DFT results

## interstitial C at the asymmetric 33.6° grain boundary (-2 -13 5)/(-3 -3 2) (Σ33) in bcc Mo, site ranked 2 of 76 from the most stable by a learned potential, 0.72 solute atoms per nm²
RPBE results
remark: not checked against measurements
E_seg relative to the most stable site in bulk Mo (negative if bound): -1.96 eV